| crystal | symmetry | system | theory | remark | result | lab value |
|---|---|---|---|---|---|---|
| RhNiAl2 | P4/mmm, tetragonal | -2.4% isotropic strain within the (001) plane | PBEsol | without LO-TO splitting | maximum zone-center phonon frequency (no LO-TO splitting) 387 cm^-1 | - |
| TiRuC | P-62m, hexagonal | - | PET-MAD-S 1.6 (machine-learned potential) | - | cell volume per atom 11.0 Å^3/atom | - |
| CoAg | P-6m2, hexagonal | uniaxial [1-100] strain of -3.6% | PBEsol | - | average DOS within approximately ±0.2 eV of the Fermi level 1.169 states/eV per atom; avg. Fermi velocity vF 2.936 10⁵ m/s; spin polarisation in the vicinity of the Fermi level -75.29 %; maximum spin magnetic moment on a single atom 1.766 Bohr magnetons; E_strained − E_unstrained 9.419 meV atom⁻¹; uniaxial tensile stress (negative in compression) -5.303 GPa | - |
| Zn3FeBr8 | - | isolated sheet | r²SCAN | - | avg. NN distance rNN 2.621 Å; thickness between the outermost atoms 2.949 Å; cell length a 7.519 Å; Fe-site bond length averaged over the 6 nearest neighbours 2.620 Å | - |
| AlGaN2 | P3m1 | - | LDA | - | calculated density 4.842 g/cm^3; avg. NN distance rNN 1.896 Å; cell length a 3.124 Å; unit-cell edge length c 5.061 Å; Al-site bond length averaged over the 4 nearest neighbours 1.891 Å | - |
| Hg2ZnS2Se | P3m1 | - | PBE | without LO-TO splitting | maximum zone-center phonon frequency (no LO-TO splitting) 272 cm^-1 | - |
| Mg2PCl | R3m, rhombohedral | +2.4% (0001) biaxial strain, out-of-plane dimension fixed | HSE06@PBE | - | calculated smallest direct gap 1.040 eV | - |
| wurtzite MgTe | - | -3.6% isotropic strain within the (0001) plane | HSEsol | - | calculated smallest direct gap 3.079 eV | unstrained MgTe (β, wurtzite, P63mc): band gap 3.49 eV (direct) |
| GaInAl2N4 | P4/mmm, tetragonal | under an applied pressure of 8 GPa | PBEsol | - | cell length a 3.007 Å; unit-cell edge length c 8.435 Å; calculated density 6.414 g/cm^3; avg. NN distance rNN 2.022 Å; shortest N nearest-neighbour distance 1.987 Å; longest N–neighbour distance in the first coordination sphere 2.230 Å | - |
| MgCuO2 | P-6m2, hexagonal | - | AM05 | - | cell volume per atom 11.0 Å^3/atom | - |
| β-Si3N4 | P6_3/m, hexagonal | under an applied pressure of 5 GPa | r²SCAN | - | lowest zone-center optical phonon frequency (negative if imaginary) 181.7 cm^-1 | - |
| Sb2GaAlN4 | P3m1, trigonal | - | PBEsol | - | cell volume per atom 14.3 Å^3/atom | - |
| SnGeSi4O12 | C2, monoclinic | -2% isotropic strain within the (001) plane | PET-OMat-S (machine-learned potential) | - | E_strained − E_unstrained 3.380 meV atom⁻¹; average in-plane stress (σxx + σyy)/2 (tensile > 0) -1.924 GPa | - |
| Ba2FeNbO6 | P4/mmm, tetragonal | uniaxial [100] strain of +3% | PBEsol | not the ground state | cell volume per atom 13.2 Å^3/atom | - |
| monoclinic In2Ge2O7 | - | +3.6% isotropic strain within the (010) plane | PBE+D3 | - | calculated energy band gap 1.44 eV | unstrained In2Ge2O7 (C2/m): band gap 4.43 eV |
| TaWS2Se2 | - | sheet | PBEsol | doubtful | WF 5.75 eV | - |